| compound | case | method | remark | adsorption energy before reaction, E(adsorbed) − E(separated) [eV] | reaction energy ΔE, separated reactants → product [eV] |
|---|---|---|---|---|---|
| adsorbate-free Si(001)-(2×1) strained biaxially by +1.5% in the surface plane | reaction SiH4(g) → SiH3* + H* (dissociative adsorption) at the two atoms of one dimer (bare Si and bare Si), surface supercell of 2.44 nm² | RPBE//r2SCAN+rVV10 | not checked against measurements | 0.00 | -1.70 |